Calculated properties

W on Ga's site with added F near the interface of amorphous HfO2 on amorphous InGaZnO4, 2.8 Å into the amorphous InGaZnO4 from interface 1 | HISS (remark: one site in one model; its depth differs with its charge; not checked against measurements) | binding energy of F relative to a free F atom (positive if bound), charge state +2 before and after binding 4.58 eV
•N≡Si2Ga dangling bond with an added F, near the interface of Si3N4 on polar-face GaN, 1.4 Å into the amorphous Si3N4 from interface 1, the Ga face, (0001), of GaN against Si3N4 | DFT-HSE06 (remark: one site in one model; the site was built around H, so may be tight; a lower structure may be missing; not checked against measurements) | F binding energy E_b (free-atom reference, positive if bound, E_F at GaN midgap) 1.22 eV | E_b vs. free F atom (E_F = E_c of GaN, > 0 if bound) -0.39 eV
(V_O + F) near the interface of amorphous SiO2 with overlying monoclinic HfO2(001), 6.2 Å into the amorphous SiO2 from interface 1 | DFT-r2SCAN (remark: one site in one model; includes a wider rearrangement of the stack; not checked against measurements) | binding energy (positive if bound) relative to a free F atom (Fermi level at the VBM of monoclinic HfO2) 4.61 eV
•N≡Ga2Al dangling bond with an added F, near the interface of Si3N4 on polar-face Al0.25Ga0.75N, 1.1 Å into the Al0.25Ga0.75N from interface 2, the N face, (000-1), of Al0.25Ga0.75N against Si3N4 | DFT-HSE06 (remark: one site in one model; the site was built around H, so may be tight; a lower structure may be missing; not checked against measurements) | binding energy of F relative to a free F atom (positive if bound), charge state 0 before and after binding 2.48 eV | F binding energy E_b (free-atom reference, positive if bound, E_F at Al0.25Ga0.75N midgap) 2.14 eV
normal Si-Si bond with an extra F atom near the interface of SiO2 on the (001) face of relaxed Si0.5Ge0.5, 0.7 Å into the Si0.5Ge0.5 from interface 2 | HISS (remark: one site in one model; the passivant doesn't stay bonded at the defect; not checked against measurements) | E_b vs. free F atom (E_F = E_c of Si0.5Ge0.5, > 0 if bound) 4.15 eV
near-interface N_O plus F in an a-HfO2/a-In2O3 stack, 5.5 Å into the amorphous In2O3 from interface 1 | DFT-r2SCAN (remark: one site in one model; includes a wider rearrangement of the stack; an unsure charge correction; its depth differs with its charge; not checked against measurements) | binding energy of F relative to a free F atom (positive if bound), charge state +6 before and after binding 4.52 eV | binding energy of F relative to a free F atom (positive if bound), Fermi level at the VBM of amorphous In2O3 3.34 eV | energy gain on capture of a free F atom (positive if bound), Fermi level at the centre of the a-In2O3 gap 3.91 eV